Within LAK on r2SCAN geometries, an O atom (bonded to 2 Ga and 1 Zn at 1.83 to 1.92 Å) in amorphous InGaZnO₄ cooled from the melt at 270 K/ps (undefected host, quenched structure no. 8) (remark: such values missed their lab check; a learned potential made the glass) is found to have a ¹⁷O quadrupolar coupling constant C_Q of 4.27 MHz.